DFT results

PET-OMAD-S (machine-learned potential) gives TiSiC2 (space group P6_3mc) a minimum optical phonon frequency ω_min at the Γ point (imaginary modes negative) of 100.1 cm^-1.
DFT (PBEsol) predicts that Ba2PbSnO6 (space group Fm-3m) (under 6 GPa) (remark: doubtful) has a minimum optical phonon frequency ω_min at the Γ point (imaginary modes negative) of -122.1 cm^-1.
DFT (r2SCAN) gives Si5Ge2Sn3 (space group R3m) (at 6 GPa) a N(E) within ~0.2 eV of E_F of 0.125 states/eV per atom.
DFT (PBE) predicts that CuCo5Te8 (space group F-43m) has a N(E) within ~0.4 eV of E_F of 0.483 states/eV per atom.